DFT results

At the r²SCAN+rVV10 level, monoclinic CuC4N2H4Cl2(100) [C2/m, monoclinic] (top layer 2 H, then Cl, from the bulk band edges) shows an ionization potential of 6.12 eV. At the r²SCAN+rVV10 with HSE06 band edges level, a Zr substitutional on Bi in trigonal bismuth(III) iodide [P-31m, trigonal] shows a (+1/0) defect level above the top of the valence band of 1.92 eV, a (+1/0) defect level below the bottom of the conduction band of 0.96 eV, a (−1/−3) defect level above the top of the valence band of 2.66 eV and a (−1/−3) defect level below the bottom of the conduction band of 0.22 eV.